Computed values

LiCrH₂O [Imm2, No. 44] by r²SCAN -> net magnetization 0.00 μB per atom
TiCrGe [P6̄2m, No. 189] by PBE -> net magnetization 0.40 μB per atom
copper(III) fluoride (CuF₃) [Fd3̄m, No. 227] by r²SCAN -> net magnetization 0.00 μB per atom
In₂SiBr₆ [Fm3̄m, No. 225] by optB86b-vdW -> net magnetization 0.00 μB per atom
Mn₄F₁₅ [C2, No. 5] by PBE+U (remark: the magnetic order is undecided) -> net magnetization 0.68 μB per atom
Gd₂Pt₂Cu₃Zn₅ [R3m, No. 160] by r2SCAN+rVV10 -> net magnetization 0.01 μB per atom
KVF3 [R-3m] by PBE0 -> net magnetization 0.00 μB per atom
Ba₂SbBSe₅ [C2, No. 5] by r2SCAN+rVV10 -> net magnetization 0.00 μB per atom
ThHfN₃ [Pbam, No. 55] by r²SCAN -> net magnetization 0.00 μB per atom
Ru₂CrSb [Fm3̄m, No. 225] by r²SCAN -> net magnetization 0.00 μB per atom
iron oxyhydroxide (FeO(OH)) [R3m, No. 160] by r2SCAN+rVV10 -> net magnetization 0.00 μB per atom
Na₂CoO₃ [C2/m, No. 12] by HSE06 -> net magnetization 0.00 μB per atom
Mo3Co3Ge2P [P-62m] by PBE -> net magnetization 0.25 μB per atom
CaEu₄Br₄F₆ [P3̄m1, No. 164] by r²SCAN (remark: the magnetic order is undecided) -> net magnetization 1.87 μB per atom
NaCdP [Pnma] by HSE06 -> net magnetization 0.00 μB per atom
PrCuOSe [P4/nmm, No. 129] by PBE (remark: 4f moments left out) -> net magnetization 0.00 μB per atom
Mn2Co3NiSi2 [P4/nmm] by r²SCAN -> net magnetization 1.29 μB per atom
NaHgAs [P6₃mc, No. 186] by r²SCAN -> net magnetization 0.00 μB per atom
Ni₆SnSb [Pmm2, No. 25] by r²SCAN -> net magnetization 0.00 μB per atom
LiCuS [P4̄3m, No. 215] by HSE06 -> net magnetization 0.00 μB per atom
potassium iodide (KI) [P6₃/mmc, No. 194] by PBE -> net magnetization 0.00 μB per atom
Hf₂Cu₅In [R3̄m, No. 166] by r²SCAN -> net magnetization 0.00 μB per atom
Mg₂H(BH₄)₃ [Cc, No. 9] by r²SCAN -> net magnetization 0.00 μB per atom
Cr₄Mn₃As₃ [I4/mmm, No. 139] by PBE -> net magnetization 0.00 μB per atom
Cs3CuRhO5 [C2/m] by PBEsol -> net magnetization 0.00 μB per atom
ordered Mg₂.₅Cd₀.₅As₂ [P3m1, No. 156] by r2SCAN+rVV10 -> net magnetization 0.00 μB per atom
K₄ZnBi₂ [C222₁, No. 20] by r2SCAN+rVV10 -> net magnetization 0.00 μB per atom
GdThPd₂ [Amm2, No. 38] by r²SCAN -> net magnetization 1.88 μB per atom
CsCu3CdF12 [P213] by r²SCAN -> net magnetization 0.00 μB per atom
PbSnS3 [Pnma] by PBE -> net magnetization 0.00 μB per atom
W₂Be₂C₃ [P6₃/mmc, No. 194] by r²SCAN -> net magnetization 0.00 μB per atom
URu₂Sb [P6₃/mmc, No. 194] by PBE -> net magnetization 0.00 μB per atom